{"formula": "freestanding anatase (I41/amd) TiO2 (101) slab with 6 cation layers", "case": "2×1 cell, bare, doped with 1 Be for Ti and 1 O vacancy per 39 Å² cell, dopants in the outermost cation layer", "xc": "one-shot HSE06 on r²SCAN+rVV10 orbitals and geometries", "remark": "the same calculation in r2SCAN+rVV10 missed its lab check", "Be dopant segregation energy referenced to the mid-film position, negative for favorable segregation [eV per Be]": -0.851}
{"formula": "a free-standing (001) film of 6 cation layers cut from monoclinic (P21/c) Hf0.5Zr0.5O2", "case": "Hf and Zr in alternate planes, 2×1 cell, bare, doped with 1 Be for Hf and 1 O vacancy per 53 Å² cell, dopants in the outermost cation layer at the face with the lower vacuum level before doping", "xc": "PBEsol on r²SCAN+rVV10 geometries", "remark": "the same calculation in r2SCAN+rVV10 missed its lab check", "Be dopant segregation energy referenced to the mid-film position, negative for favorable segregation [eV per Be]": -1.822}